First-principles data

[DFT (r2SCAN)] PbTiO3 (P2/c), (110) surface, ending in O over PbTi: direction-averaged surface stress (tensile positive) = 1.4 N/m
[DFT (r2SCAN)] wilkmanite (Ni₃Se₄), (100) slab, Ni termination above Se: direction-averaged surface stress (tensile positive) = 0.8 N/m
[DFT (r2SCAN)] BeMgS₂ (I-42d, #122), (102) slab, S termination above Mg₂Be₂S₂: direction-averaged surface stress (tensile positive) = 0.2 N/m
[DFT (r2SCAN)] ErPdSn (Pnma, #62), (100) slab, Er termination above PdSn: direction-averaged surface stress (tensile positive) = 0.5 N/m
[DFT (r2SCAN)] Au₃MgPd₄ (I4/mmm, #139), (101) slab, half a plane of Au termination above Pd, Au, Pd and Mg: direction-averaged surface stress (tensile positive) = 1.4 N/m
[r2SCAN+rVV10] Br₂K₄O (I4/mmm, #139), (001) slab, K termination above Br: direction-averaged surface stress (tensile positive) = 0.1 N/m
[DFT (r2SCAN)] Ag₂Yb (I4/mmm, #139), (001) slab, Ag termination above Yb: direction-averaged surface stress (tensile positive) = 0.7 N/m
[DFT (r2SCAN)] thenardite (Na₂O₄S) (Fddd, #70), (111) slab, Na termination above O: direction-averaged surface stress (tensile positive) = 0.2 N/m
[DFT (r2SCAN)] Cu2Al3 (P-3m1), (10-10) surface, ending in half a plane of Al over CuAl: direction-averaged surface stress (tensile positive) = 2.6 N/m
[DFT (r2SCAN)] Cu₃Sr₂ (Cmcm, #63), (110) slab, Sr termination above Sr and Cu: direction-averaged surface stress (tensile positive) = 0.7 N/m
[DFT (r2SCAN)] Zr2Au2In (P4/mbm), (201) surface, ending in Au over Zr: direction-averaged surface stress (tensile positive) = 1.3 N/m
[r2SCAN+rVV10] AlBaGaTe₄ (P4/nbm, #125), (110) slab, half a plane of Ba termination above Te: direction-averaged surface stress (tensile positive) = -0.1 N/m